Simulation summary

Calculations on GaAl5N3As3 (space group P3m1) with MACE-MPA-0 (machine-learned potential) yield a formation energy from the elements of -0.64 eV/atom. With SevenNet-l3i5 (machine-learned potential), we obtain for ScPb<sub>2</sub>TaS<sub>6</sub> (space group Fm-3m, #225) a cell volume per atom of 23.7 Å3/atom. Calculations on 24R-SiC ((10-10) biaxial strain, ε = +1.6%) with PET-MAD-S 1.6 (machine-learned potential) yield a strain energy per atom of 7.931 meV/atom and an average in-plane normal stress (+ tensile, − compressive) of 7.609 GPa. Calculations on CaBeS<sub>4</sub> (space group P2<sub>1</sub>/c, #14) with DFT-PBE yield an average distance from the Ca site to its 6 nearest neighbors of 2.782 Å. Calculations on HgSn4S2Te3 (space group I4mm) (at 1 GPa) with DFT-PBEsol yield a density of states within about 0.2 eV of the Fermi energy of 0.304 states/eV per atom. Calculations on CdAl<sub>4</sub> (space group R-3m, #166) (+2% axial strain along [11-20] at fixed cross-section) with DFT-PBEsol yield a density of states within about 0.2 eV of the Fermi energy of 0.431 states/eV per atom, a strain energy per atom of 1.964 meV/atom and a uniaxial stress (tension positive) of 1.763 GPa. With DFT (LDA), we obtain for ZrGeSi (space group F222, #22) a density of states within about 0.2 eV of the Fermi energy of 0.344 states/eV per atom. Calculations on PbGe<sub>3</sub> (space group R3m, #160) with revPBE (remark: doubtful: it includes the strain energy of another functional's geometry) yield a formation energy from the elements of 0.20 eV/atom.